Computed values

With PET-MAD-S 1.6 (machine-learned potential), we obtain for GaBP₂ [Cm, no. 8] a Hill shear modulus of 86.67 GPa, a modulus of elasticity (Hill average) of 207.8 GPa, an ω_max(Γ) of the simulation cell of 721.1 1/cm, an enthalpy of mixing ΔH_mix from the P63mc end members GaP and BP of 136.8 meV/atom, a polycrystalline Poisson's ratio ν (Hill average) of 0.199 and an empirically predicted hardness HV of 13.09 GPa.